Formula & Symmetry & Functional & Incompressibility [GPa] \\
\hline
monoclinic BiSb$_{3}$Se$_{6}$ & Cm & rVV10 & 34 \\
orthorhombic CrMoRu intermetallic & Imma & DFT-PBEsol & 274 \\